DFT results

Calculations on a dilute Ag dopant in χ-WCo3 with DFT-r2SCAN yield a ΔH_sol(Ag on W site) of 2.51 eV, an E_sol(Ag_W) at the solubility limit of 2.51 eV and a volume change per Ag atom substituting for W of 4.7 Å³.